* interstitial O atom in the vicinity of the a-Al2O3/a-InGaZn4O7 interface, d = 6.7 Å from interface 1 into the a-InGaZn4O7, bonded to 2 O (charge +2), bonded to 1 Ga, 1 In and 2 Zn (charge -2): HSE06 hybrid DFT (remark: one site in one model; a metastable level; the glass itself may hold the carrier; this method missed its lab check; includes rebonding) vertical trap level ET − EV(a-InGaZn4O7) for charge +1 → 0 2.69 eV, energy gained by relaxing the defect in charge state 0 from the geometry of charge state +1 1.85 eV, configuration-coordinate difference ΔQ between the +1 and 0 charge states 15.6 amu^½ Å